First-principles data

[OFR2] Ti2CrZn (space group P4/mmm), Ta substituting for Ti, 1 in 16: mean density of states in a window of roughly ±0.4 eV centred on EF = 0.997 states/eV per atom
[DFT (r2SCAN)] (100) monoclinic Sr2Pt2Sn surface (space group C2/c), t_film = 9.8 Å: E_surf = 0.8 J m-2
[hybrid DFT (HSE06)] (101) tetragonal MgZrN2 surface (space group I4_1/amd), t_film = 12.0 Å: ionization energy = 4.8 eV
[DFT (r2SCAN)] Ta6Ag3Au (space group Amm2): B0 = 183 GPa
[hybrid DFT (HSE06)] hexagonal YRh6Si4 (space group P-6m2), neutral vacancy on the rhodium sublattice (4-fold site), 33-atom cell, μi = μi(pure element) (remark: doubtful: it includes the strain energy of another functional's geometry): formation energy = 2.5 eV
[rev-vdW-DF2] (100) tetragonal BaMg2AgSi surface (space group I4mm), t_film = 9.1 Å: mean density of states in a window of roughly ±0.2 eV centred on EF = 0.489 states/eV per atom
[DFT (PBEsol)] tetragonal TiAl (space group I4_1/amd): mean density of states in a window of roughly ±0.4 eV centred on EF = 0.724 states/eV per atom
[DFT (PBEsol)] Ta9Ni2S6 (space group P-62m), Se substituting for S (4-fold site), 8.33% Se: mean density of states in a window of roughly ±0.4 eV centred on EF = 0.471 states/eV per atom
[DFT (r2SCAN)] tetragonal NaAgC2 (space group P4/mmm): theoretical band gap = 1.2 eV
[HSE06@PBE] (001) monoclinic KHgSe surface (space group C2/m), t_film = 21.7 Å: ionization energy = 3.6 eV
[hybrid DFT (HSE06)] orthorhombic TiNb2WAl12 (space group Cmm2), neutral interstitial hydrogen, 48-atom cell, μi = μi(pure element) (remark: doubtful: it includes the strain energy of another functional's geometry): formation energy = 0.6 eV
[PET-MAD-S 1.6 (machine-learned potential)] rhombohedral CdHgSeTe (space group R3m), neutral vacancy on the cadmium sublattice, 28-atom cell, μi = μi(pure element): formation energy = 2.5 eV
[hybrid DFT (HSE06)] (010) triclinic RbBi2Br7 surface (space group P-1), t_film = 9.1 Å (remark: doubtful: it includes the strain energy of another functional's geometry): E_surf = 0.0 J m-2
[DFT (r2SCAN)] tetragonal Al3B2As5 (space group I-4m2), substitutional germanium on the boron site, on 1 of 10 sublattice sites: cell parameter a = 3.771 Å, cell length c = 27.20 Å, ⟨dNN⟩ (dopant site, 4-fold coordination) = 2.493 Å, relative change in mean atomic volume = 1.929 %
[r2SCAN+rVV10] alpha-SnO (space group P4/nmm), Hf substituting for Sn, 1 in 16: cell parameter a = 3.792 Å, cell length c = 4.662 Å, ⟨dNN⟩ (dopant site, 4-fold coordination) = 2.037 Å, relative change in mean atomic volume = -2.239 %
[DFT (PBEsol)] SrCa4O5 (space group C2/m), P substituting for O (next to 4 Ca and 2 Sr), 1 in 15: theoretical largest eigenvalue gap in the neighborhood of the Fermi level = 1.999 eV, theoretical E_gap (HOMO-LUMO) = 0.000 eV